DFT results

We ran DFT-PBE on Sc at the Y position in elpasolite cesium sodium yttrium fluoride (1 in 4) and found that its theoretical maximum gap around the Fermi energy is 7.016 eV and its theoretical energy separation between the highest filled and lowest empty states is 7.016 eV.

We ran DFT (LDA) on a neutral Hf vacancy (site 1 of 2) in Hf3ZrO8 (Amm2) (24-atom cell) (remark: doubtful: the moment doesn't fit the electron count, so bands are partly filled on this k-mesh) and found that its theoretical maximum gap around the Fermi energy is 3.426 eV and its theoretical energy separation between the highest filled and lowest empty states is 0.000 eV.